Computed values

Cu$_6$Si$_2$Y [P4/mmm, no. 123] by DFT-r2SCAN => real part of the dielectric function at 633 nm -8.9, imaginary relative permittivity (2nk) at 633 nm 12
UCoAl4 [P-62m] by DFT-r2SCAN => mean atoms-in-molecules (AIM) basin volume for U 21.7 Å3, mean atoms-in-molecules (AIM) basin volume for Co 23.7 Å3, mean atoms-in-molecules (AIM) basin volume for Al 13.3 Å3
Ga$_2$PtY$_5$ [Pbam, no. 55] by DFT-r2SCAN => V/N 25.7 Å3/atom
CeAuSn [P63mc] by DFT-r2SCAN => density-of-states mass of conduction electrons 1.2 m_e, conduction band effective density of states N$_c$ at 300 K 3.3e+19 per cm³, energy difference from the first conduction band to the next with the same spin 0.10 eV, hole effective mass m$_h$* 0.26 m_e, m*$_{DOS}$,h 0.47 m_e, 300 K effective density of valence-band states N$_V$ 8.2e+18 per cm³
Ag$_2$BiF$_6$ [C2/m, no. 12] by DFT-r2SCAN => formation enthalpy -1.80 eV/atom
CP$_3$Zr$_5$ [P6$_3$/mcm, no. 193] by DFT-r2SCAN => G-modulus 95.7 GPa, modulus of elasticity 239 GPa, Poisson's coefficient ν 0.25, theoretical density 6.34 g/cm^3, inverse volume compressibility 158 GPa, A^U 0.35
Rb3USn2S6 [C2/m] by r²SCAN+rVV10 => calculated direct band gap 1.09 eV, calculated band gap in the presence of spin-orbit coupling 0.92 eV
AcH$_6$NaRu [P3m1, no. 156] by DFT-r2SCAN => hole effective mass in the ab plane 24 m_e, hole effective mass along the c axis 2.0 m_e
IrSbTe [P2$_1$3, no. 198] by DFT-r2SCAN => electron occupation of the 5s subshell per tellurium atom 1.8, Te 5s-band center vs. VBM (occupied states) -11.78 eV, electron occupation of the 5p subshell per tellurium atom 4.1, Te 5p-band center vs. VBM (occupied states) -3.63 eV
EuMoO$_6$Sr$_2$ [P2$_1$/c, no. 14] by DFT-r2SCAN => PDOS(E$_F$) of strontium 4d orbitals per eV per atom of Sr 0.017, PDOS(E$_F$) of europium 5d orbitals per eV per atom of Eu 0.065, PDOS(E$_F$) of europium 4f orbitals per eV per atom of Eu 2.31, PDOS(E$_F$) of molybdenum 4d orbitals per eV per atom of Mo 0.41, PDOS(E$_F$) of oxygen 2p orbitals per eV per atom of O 0.038
C$_4$H$_2$KN$_3$O [P2$_1$/c, no. 14] by r²SCAN+rVV10 => N–H nearest-neighbor distance 1.01 angstrom, C–N nearest-neighbor distance 1.17 angstrom, C–O nearest-neighbor distance 1.26 angstrom, nearest-neighbour C–C distance 1.39 angstrom, K–O nearest-neighbor distance 2.68 angstrom
AlFe$_2$W [P4/mmm, no. 123] by DFT-r2SCAN => Al quadrupolar coupling magnitude 2.64 MHz, frequency of the uppermost Al NQR line 0.791 MHz
SnB12H12 [C2/c] by DFT-r2SCAN => main component V$_{zz}$ of the EFG tensor at Sn 4.96 ×10²¹ V/m², η$_Q$(Sn) 0.13
F$_5$OTl$_2$W [I4mm, no. 107] by r²SCAN+U+rVV10 => density-of-states mass of conduction electrons 0.47 m_e, conduction band effective density of states N$_c$ at 300 K 8.1e+18 per cm³, energy difference from the first conduction band to the next with the same spin 0.23 eV, spin splitting between the conduction band edges 0.13 eV, hole effective mass m$_h$* 16 m_e, m*$_{DOS}$,h 12 m_e
AgBa$_6$Cu [P-31c, no. 163] by DFT-r2SCAN (remark: metallic, and in good metals electrons carry most of the heat) => electronic thermal conductivity from the Wiedemann–Franz law at 300 K 4.4 W/m·K, bulk-to-shear modulus ratio 1.78, longitudinal elastic wave velocity (v$_l$) 2.23 km s⁻¹, transverse sound velocity 1.26 km s⁻¹, mean sound velocity v$_m$ 1.40 km s⁻¹, Debye temperature θ$_D$ 111 K, minimum lattice thermal conductivity κ$_{min}$ 0.19 W/m·K
H$_4$O$_5$S [P2$_1$/c, no. 14] by r²SCAN + spin-orbit coupling => spin splitting of the valence band 0.00 meV, VB spin-splitting coefficient α 0.00 eV Å, spin splitting of the conduction band 0.00 meV, coefficient α of the linear-in-k spin splitting in the conduction band 0.00 eV Å
FrNdCdSe3 [Cmcm] by r²SCAN+rVV10 => Cd–Se nearest-neighbor distance 2.61 angstrom, Nd–Se nearest-neighbor distance 2.98 angstrom, Fr–Se nearest-neighbor distance 3.67 angstrom
PdPt15Zn4 [P4/mmm] by DFT-r2SCAN => volume-normalised absorption cross-section of a small spherical particle in water over 400–700 nm 14 μm²/μm³, volume-normalised absorption cross-section of a small spherical particle in water over 700–1350 nm 2.9 μm²/μm³
HfO$_4$Sn [I4$_1$md, no. 109] by DFT-r2SCAN => C$_{11}$ 435 GPa, C$_{12}$ 21.2 GPa, C$_{13}$ 157 GPa, C$_{33}$ 433 GPa, C$_{44}$ 104 GPa, C$_{66}$ 41.2 GPa
Au$_2$BaO$_2$ [I4$_1$/amd, no. 141] by DFT-r2SCAN => theoretical density 9.77 g/cm^3
Al$_3$Mg$_6$Sr$_2$ [P-62m, no. 189] by DFT-r2SCAN => V/N 27.1 Å3/atom
PdSb$_3$ [Im-3, no. 204] by r²SCAN+rVV10 => plasma frequency ω$_p$ 3.65 eV, Fermi velocity v$_F$ (rms) 4.99 ×10⁵ m/s, product of resistivity and mean free path 19.9 ×10⁻¹⁶ Ω m²
Fr2NiO2 [I4/mmm] by r²SCAN+U+rVV10 => hole effective mass in the ab plane 16 m_e, hole effective mass along the c axis 12 m_e
CuHf$_4$Rh$_3$ [I4/mmm, no. 139] by DFT-r2SCAN => mean atoms-in-molecules (AIM) basin volume for Hf 13.7 Å3, mean atoms-in-molecules (AIM) basin volume for Rh 22.0 Å3, mean atoms-in-molecules (AIM) basin volume for Cu 16.2 Å3
F$_6$HfTi [R-3m, no. 166] by r²SCAN+U => electron occupation of the 5d subshell per hafnium atom 1.4, Hf 5d-band center vs. VBM (occupied states) -8.28 eV, electron occupation of the 3d subshell per titanium atom 2.4, Ti 3d-band center vs. VBM (occupied states) -1.19 eV, electron occupation of the 2p subshell per fluorine atom 5.6, F 2p-band center vs. VBM (occupied states) -7.36 eV
Ga$_2$S$_3$ [C2/m, no. 12] by r²SCAN+rVV10 => average Bader charge of Ga 1.33 e, average Bader charge of S -0.89 e
IrO$_7$P$_2$ [P-1, no. 2] by DFT-r2SCAN => C$_{11}$ 159 GPa, C$_{12}$ 52.3 GPa, C$_{13}$ 62.6 GPa, C$_{22}$ 104 GPa, C$_{23}$ 70.4 GPa, C$_{33}$ 120 GPa
Sr2Ga2Sn3 [C2/m] by DFT-r2SCAN => density of electronic states at ε$_F$ 0.31 per eV per atom
CaIrZn$_2$ [Cmcm, no. 63] by DFT-r2SCAN => main component V$_{zz}$ of the EFG tensor at Ca 3.18 ×10²¹ V/m², η$_Q$(Ca) 0.94, Ca quadrupolar coupling magnitude 3.14 MHz, frequency of the uppermost Ca NQR line 0.608 MHz, main component V$_{zz}$ of the EFG tensor at Zn 5.16 ×10²¹ V/m², η$_Q$(Zn) 0.18
C12H8CdN2O3S2 [P-1] by r²SCAN+rVV10 => electron band mass 3.10 m_e
Sb$_5$Y$_3$Zr [P6$_3$/mcm, no. 193] by r²SCAN+rVV10 => unscreened Drude ħω_p 3.24 eV, smallest principal Drude plasma energy ħω_p 1.98 eV, lowest bulk plasmon energy 15.59 eV, solar absorptance of an opaque sample 47 %, daylight transmittance of a 10 nm film 20 %, width of the hyperbolic frequency range 0.00 eV
CsBiBeS3 [P21/m] by r²SCAN+rVV10 => energy spacing of the two uppermost valence bands 0.07 eV